DFT results

Within r2SCAN on HSE06 geometries, a B dopant on a Ga site adjacent to a native N interstitial (B$_{\mathrm{Ga}}$–N$_{\mathrm{i}}$) in wurtzite GaN (charge +2, spin 1/2, about Cs symmetry, nucleus: Ga with 4 N at 1.93 to 1.95 Å, 4.98 Å from the atom with the most spin) (remark: the isotropic part lacks core polarization; in a test radical the isotropic part was over 25% off the all-electron value) is found to have an isotropic hyperfine parameter a(⁶⁹Ga) of 7.82 MHz and an axial hyperfine coupling constant b of ⁶⁹Ga (with A∥ = a + 2b) of 0.68 MHz. Within hybrid DFT (HSE06), O2 on Se's site in free-standing monolayer PdSe2 (pentagonal) (remark: such values missed their lab check) is found to have a (-/0) acceptor level above the valence band of 2.33 eV, a (-/0) acceptor level below the conduction band of -0.12 eV and a defect level ε(0/-1) with respect to the vacuum level of -3.65 eV. Tricarbonyl(trimethylenemethane)ruthenium adsorbed on a full inhibitor layer of bis(dimethylamino)dimethylsilane (bound by SiMe2(NMe2)2 + H* → SiC4H12N* + C2H7N; 2.0 per nm²), less one molecule per cell, on amorphous TiO$_{2}$ surface bearing 4.1 OH groups per nm² (1.46 nm² slab cell, gas phase at 10 Pa) was studied in transition-state theory on HSE06-D3(BJ)//r2SCAN+rVV10 (remark: not checked against measurements; one patch of a glass that a learned potential made; with estimated vibrations), where its log10(equilibrium coverage) of the molecularly adsorbed species at 250 °C, as a fraction of sites and with reactions neglected equals -6.0. Within scalar-relativistic CCSD(T), the Ca + Pb system (two neutral atoms in free space) (lowest electronic state found, relative to the separated-atom limit) (remark: not checked against measurements; lacks spin-orbit coupling, which matters here) is found to have a pair interaction energy at an interatomic distance of 1.6 Å of 21.68 eV, a pair interaction energy at an interatomic distance of 1.8 Å of 10.92 eV, a pair interaction energy at an interatomic distance of 2 Å of 5.562 eV, a pair interaction energy at an interatomic distance of 2.2 Å of 2.514 eV, a pair interaction energy at an interatomic distance of 2.4 Å of 0.628 eV and a pair interaction energy at an interatomic distance of 2.6 Å of -0.357 eV. Within DFT (PBEsol), W_6 cluster on 1L-MoTe$_{2}$ (most stable structure located, not reacted with the substrate) (remark: the same calculation in r2SCAN+rVV10 missed its lab check; rests on an intact structure that is metastable against reacting with the surface) is found to have an energy per atom relative to the bulk metal of 3.24 eV, a cohesive energy per atom of the adsorbed cluster, including its bonding to the surface, vs. free atoms (positive = bound) of 5.90 eV, an E$_{frag}$ (4 + 2 atoms, fragments adsorbed) of 6.58 eV and an E$_{frag}$ (3 + 3 atoms, fragments adsorbed) of 7.17 eV. An O atom (of a hydroxyl; neighbours Zn at 1.97 Å (which has 4 O), Zn at 2.05 Å (4 O), In at 2.31 Å (5 O); H at 0.986 Å; 0.99 Å from the defect) at interstitial H (charge -1; as a hydroxyl; nearest metals Zn at 2.4 Å, Zn at 2.4 Å, Zn at 2.5 Å, Ga at 2.8 Å and In at 3.0 Å) in amorphous In-Ga-Zn-O (In:Ga:Zn = 1:1:2) was studied in DFT (r2SCAN) (remark: such values missed their lab check; a learned potential made the glass; it may ionize in a larger cell; metals trap two of the electrons, and in HSE06 such forms are almost never as stable as charge +1), where its ¹⁷O quadrupolar coupling constant C_Q equals -5.43 MHz and its asymmetry η$_{Q}$ of the quadrupole coupling tensor equals 0.44. Within r2SCAN+rVV10, the reaction Si-O + NH3 → Si-NH2 + H-O of one molecule with one Si-O bond in non-crystalline Si$_{4}$O$_{5}$N$_{2}$ (lowest value found among bonds of this type) (remark: barely checked against measurements; a learned potential made the glass; probably about 0.2 eV too low, to judge by coupled cluster on molecules) is found to have a transition state energy E$_{TS}$ (referenced to the free gas and pristine glass) of 0.22 eV. An O atom (bonded to 3 In and 1 Zn; 2.57 Å from the defect) at an O vacancy (charge +2; the missing O was bonded to 3 In and 1 Ga; nearest metals In at 2.3 Å, In at 2.3 Å, Ga at 2.5 Å, In at 2.6 Å and In at 3.4 Å) in amorphous In-Ga-Zn-O (In:Ga:Zn = 5:1:3) was studied in LAK on r2SCAN geometries (remark: such values missed their lab check; a learned potential made the glass), where its ¹⁷O quadrupolar coupling constant C_Q equals 3.93 MHz.